DFT results

CsSnIBr2 (space group P4/mmm) by PET-OMat-S (machine-learned potential) → volume per atom 44.0 Å3/atom
ordered TiGe$_{0.75}$Si$_{1.25}$ (space group C2, No. 5) by r2SCAN → DOS within ~0.4 eV of E$_F$ 0.341 states/eV per atom
ordered Al$_{0.25}$In$_{0.25}$Ga$_{0.5}$Sb (space group Pm, No. 6) by MACE-MPA-0 (machine-learned potential) → volume per atom 31.3 Å3/atom
AgTlSe(010) (space group Pnma, No. 62), 7.0 Å film by HSE06@PBE → theoretical band-gap energy 1.73 eV
PbICl, sheet by r2SCAN (remark: doubtful) → EA 3.82 eV
NaCl-type cesium chloride(001), 3.5 Å film by PBE → ionization potential 5.63 eV; vs expt.: CsCl (Pm-3m): ionisation energy = 7.71 eV (photoelectric threshold)
ordered Ge$_{0.75}$Si$_{0.25}$(11-20) (space group R3m, No. 160), 9.9 Å film, hydrogen-capped by PBE → EA 3.25 eV
germanium diselenide, Se$_{\mathrm{Ge}}$[0] center in a sheet, 36-atom cell by HSE06 → ionization potential 5.62 eV